Calculated properties

Task: estimate the one-shot HSE06 on r2SCAN+rVV10 orbitals and geometries result for a free-standing fluorite-type CeO$_2$ (Fm-3m) nanosheet with (110) faces and 3 cation layers (bare) (remark: not checked against measurements; one-shot gaps come out too wide in this compound; the k-mesh can miss a band edge).
Answer: electron affinity (from the bulk band edge, mean of both faces) 1.39 eV

Q: What does DFT (r2SCAN) give for near-interface trivalent silicon (two Si back bonds, one O back bond), HfO$_2$/SiO$_2$ bilayer on Si(001) (0.6 Å into the Si from interface 1, the upper (001) face of Si against SiO2, total charge 0, reaction: Si-Cl + H2O → Si-OH + HCl) (remark: one path at one site in one model; the bonds that change differ from those named; not checked against measurements)?
A: The energy of the initial state relative to the neutral passivated site alone and H2O in the gas is 1.70 eV, the energy of the transition state relative to the neutral passivated site alone and H2O in the gas is 2.17 eV and the energy of the final state relative to the neutral passivated site alone and H2O in the gas is -1.00 eV.

Task: estimate the B3LYP-D4/C-PCM with no outer waters result for [Fe(OH)$_2$(H$_2$O)$_4$]+ in water (distorted octahedral, sextet).
Answer: highest harmonic wavenumber 3826 cm-1

Q: What does HISS give for Ca on Hf's site in monoclinic HfO2 (P21/c) (net spin 1 μB at charge -1 and 0 μB at charge -2) (remark: one charge is never the lowest (negative U); from an extrapolated curve; such barriers missed their lab check, and real ones can be far lower)?
A: The Marcus capture barrier (electron capture at charge -1) is 2.30 eV.

Q: What does r2SCAN+rVV10 on rev-vdW-DF2 geometries give for an ordered monolayer of the silanetriol C6H8O3Si (O-H* + R-Si(OH)3 → O-Si(OH)2R* + H2O, R = phenyl) on α-cristobalite SiO$_2$(101) with 4.9 Q³ silanols per nm² (2.45 molecules per nm², 1 per cell) (remark: this kind of calculation missed its lab check; such changes were mostly too negative; the silanes aren't cross-linked)?
A: The change in work function on coating (the step in the vacuum level, with no band bending) is 0.24 eV.

Q: What does PBEsol + Boltzmann transport with a constant mean free path give for Ca3Rh8B6 (Fmmm) (r2SCAN structure, axes a < b < c) (remark: not checked against measurements)?
A: The transverse orbital magnetoresistance Δρ/ρ (averaged over three axes, with field times mean free path at 100 T nm) is 2.4 %, the transverse orbital magnetoresistance Δρ/ρ (averaged over three axes, with field times mean free path at 1000 T nm) is 63 %, the longitudinal orbital magnetoresistance Δρ/ρ (averaged over three axes, with field times mean free path at 100 T nm) is 0.54 % and the longitudinal orbital magnetoresistance Δρ/ρ (averaged over three axes, with field times mean free path at 1000 T nm) is 10 %.

Task: estimate the r2SCAN ΔSCF on r2SCAN+rVV10 geometries result for a Cl atom (bonded to Mo, and to Zn of the surface; Cl-Mo 2.48 Å, Cl-surface Zn 2.42 Å) of intact adsorbed MoO2Cl2 on hydroxylated wurtzite ZnO(0001), with 5.6 bridging OH per nm² (coverage 0.92 per nm²) (remark: its lab check passed, but had no case like this; the slab has an unscreened polarization field; partly dissociated, with a bond stretched by over 18%; the slab's own field lowers the top's lines by roughly 0.2 eV against the substrate's; a bond of the surface opens).
Answer: core-level Cl 2p3/2 binding energy (from the vacuum level of the adsorbate-free surface, calibrated to one measured line) 202.45 eV

Task: estimate the DFT (r2SCAN) result for Al$_3$Pd$_2$ (P$\bar{3}$m1) (D513 structure, in tension along [0001], other stresses relaxed).
Answer: strain energy (at 15% tensile strain) 155.7 meV/atom, strain energy (at 17.5% tensile strain) 194.1 meV/atom, strain energy (at 20% tensile strain) 231.7 meV/atom and strain energy (at 22.5% tensile strain) 267.5 meV/atom

Task: estimate the r2SCAN+rVV10 in VASP result for Si$_2$H$_6$ on unpassivated amorphous InGaZnO$_4$ (coverage 0.86 per nm², intact) (remark: not checked against measurements; one small patch, and a learned potential made the glass; at best metastable, as a reacted form is lower in r2SCAN+rVV10).
Answer: adsorption energy (negative if bound) -0.95 eV

Task: estimate the ωB97M-V//PBE0-D3(BJ) result for the gas-phase reaction SeCl2 + NH3 → SeCl(NH2) + HCl (remark: not checked against measurements).
Answer: reaction enthalpy at 298 K 1.3 kJ/mol, Gibbs energy of reaction at 298 K and 1 bar 3 kJ/mol, Gibbs energy of reaction at 500 K and 1 bar 4 kJ/mol and Gibbs energy of reaction at 700 K and 1 bar 4 kJ/mol

Task: estimate the rev-vdW-DF2 result for NTi.
Answer: highest phonon frequency, without LO-TO splitting 606 cm-1, zero-point energy 0.073 eV/atom and vibrational entropy at 298 K per mole of formula units 30.5 J/(mol K)

Task: estimate the r2SCAN-D4//ωB97X-D3(BJ) result for gaseous 1,2,4,5-C6H2F4 (name: 1,2,4,5-tetrafluorobenzene) (remark: not checked against measurements; the ion is at best metastable).
Answer: anion vertical detachment energy 0.33 eV

Task: estimate the r2SCAN on r2SCAN+rVV10 geometries result for intact adsorbed EtOH on bare m-ZrO$_2$($\bar{1}$11) surface (coverage 0.75 per nm²).
Answer: shift of the vacuum level by the adsorbate (relative to the adsorbate-free surface) -0.45 eV

Task: estimate the RPBE result for W adatom (single) on W(110), top layer W_3Si in composition (remark: the same calculation in r2SCAN+rVV10 missed its lab check on metal adatoms; the added element's arrangement is assumed).
Answer: adsorption energy from the free atom (negative if bound) -6.069 eV

Task: estimate the DFT (r2SCAN) result for a C DB with three Si nearest neighbours near the interface of SiO$_2$/4H-SiC, polar faces (0.8 Å into the 4H-SiC from interface 2, the C face, (000-1), of 4H-SiC against SiO2, total charge 0, reaction: C• + H2 → C-H + H) (remark: one path at one site in one model; only H's modes are counted; the same calculation in HSE06 missed its lab check).
Answer: zero-point correction to the forward barrier (with hydrogen) -0.046 eV, zero-point correction to the forward barrier (with deuterium) -0.033 eV, zero-point correction to the reverse barrier (with hydrogen) -0.036 eV, zero-point correction to the reverse barrier (with deuterium) -0.026 eV, zero-point correction to the reaction energy (with hydrogen) -0.010 eV and zero-point correction to the reaction energy (with deuterium) -0.007 eV

Task: estimate the PW6B95-D3(BJ) on a saddle from the learned potential OrbMol-v2 result for the gas-phase ligand exchange SiH(N(CH3)2)3 + Al(CH3)3 → Si(CH3)(N(CH3)2)3 + AlH(CH3)2 (remark: not checked against measurements; DFT didn't confirm this saddle).
Answer: transition-state electronic energy relative to the separated reactants (singlet path) 29.8 kJ/mol

Task: estimate the binary-encounter-Bethe (BEB) theory on Hartree-Fock orbitals with an ωB97M-V threshold result for gaseous 1,3,5-C6H3F3 (name: 1,3,5-trifluorobenzene) (remark: not checked against measurements).
Answer: total electron-impact ionization cross section at 10 eV 0.0575 Å², total electron-impact ionization cross section at 12 eV 0.589 Å², total electron-impact ionization cross section at 15 eV 1.36 Å², total electron-impact ionization cross section at 20 eV 3.04 Å², total electron-impact ionization cross section at 30 eV 6.88 Å² and total electron-impact ionization cross section at 50 eV 11.0 Å²

Task: estimate the r2SCAN-D4/SMD//B3LYP-D4 result for the aqueous cleavage of the Si-N bond of Si(NHSiH3)2(OH)-NHSiH3 (a cluster model of silicon nitride) by HF with H3PO4 (3 further explicit waters, etchant at 1 mol/L, its parts already together, associative path) (remark: this method missed its lab check; the change with temperature is unreliable; another path, with a much lower barrier, may be taken instead; ωB97M-V's Si-N barriers are far below those from measured etch rates).
Answer: log10 of the Eyring rate per bond in s⁻¹ (80 °C, 1 mol/L of preassociated etchant) 0.6 and log10 of the Eyring rate per bond in s⁻¹ (160 °C, 1 mol/L of preassociated etchant) 3.1

Q: What does rev-vdW-DF2//r2SCAN+rVV10 give for the etch step *ReCl2 + *Cl → ReCl3(g) (the Re is an adatom, and takes Cl from the terrace) on (0001) surface of rhenium carrying 1.0 Cl per nm² on the terrace (1.05 nm² cell) (remark: not checked against measurements; a higher saddle may lie on the way)?
A: The activation barrier is 1.05 eV and the reverse barrier (from the adsorbed products) is 0.02 eV.

Q: What does optB88-vdW//rev-vdW-DF2 give for HI* + O* → OH* + I* on the silicon-terminated (111) surface of CoSi$_2$ (remark: the same calculation in rev-vdW-DF2 missed its lab check)?
A: The activation barrier from the separately adsorbed reactants is 0.06 eV.

Task: estimate the hybrid DFT (HSE06) result for polar o-phase (Pca21) Hf$_{0.25}$Zr$_{0.75}$O$_2$ containing uncompensated O vacancies at a site concentration of 1.56% (stress-free, one quasi-random Zr24Hf8O63 cell) (remark: not checked against measurements).
Answer: theoretical band gap (counting any defect levels) 2.3 eV

Task: estimate the harmonic transition-state theory on r2SCAN+rVV10//rev-vdW-DF2 result for CH$_2$NH$_2$(a) → CH$_2$NH(a) + H(a) on RhAl(110)-Al/Rh (remark: the same calculation in rev-vdW-DF2 missed its lab check on barriers).
Answer: log10 of the forward rate constant in s⁻¹ (200 °C) 4.2, log10 of the forward rate constant in s⁻¹ (300 °C) 5.7, log10 of the forward rate constant in s⁻¹ (400 °C) 6.8 and log10 of the backward rate constant in s⁻¹ (300 °C, per site at unit coverages) 3.5

Task: estimate the r2SCAN+rVV10 result for Sn(NMe2)4 adsorbed on a free monolayer of MoS2 (coverage 0.72 per nm², intact).
Answer: net Bader charge on the adsorbate 0.04 e and vacuum level shift on adsorption -0.44 eV

Task: estimate the ωB97M-V/SMD//B3LYP-D4 with no outer waters result for Cl⁻ coordination to aqueous [PbCl$_2$(H$_2$O)] forming [PbCl$_3$]⁻ with loss of H$_2$O (remark: this method missed its lab check; the method's mean absolute error on like measurements is 8.1 log units).
Answer: log10 of the binding constant at 25 °C 6.6 and standard Gibbs energy of reaction at 25 °C -37.7 kJ/mol